Computed values

Q: What does HSE06 give for the B–Mg complex (B_C–Mg_C) in cubic diamond (carbon) (charge 0, spin 1/2, about Cs symmetry, nucleus: C with 3 C at 1.48 to 1.50 Å and 1 Mg at 1.87 Å, 2.92 Å from the atom with the most spin, mean of 2 alike)?
A: The ¹³C Fermi contact term a is 20.3 MHz, the b(¹³C) (where A∥ = a + 2b) is 10.9 MHz, the spin density integrated over the atom's Voronoi cell is 0.087 electrons, the s-projected spin magnetization within the atom's PAW sphere is 0.004 electrons and the PAW-sphere p spin population of the atom is 0.057 electrons.

Q: What does DD-PBE0 on HSE06 geometries give for Ru on Si's site in 4H-SiC (P63mc) (4H polytype, charge -1, spin 1/2, on the hexagonal site of Si, about Cs symmetry, nucleus: C with 4 Si at 1.88 to 1.90 Å, 4.77 Å from the atom with the most spin, mean of 2 alike)?
A: The ¹³C Fermi contact term a is 20.6 MHz, the b(¹³C) (where A∥ = a + 2b) is 1.76 MHz and the spin density integrated over the atom's Voronoi cell is 0.019 electrons.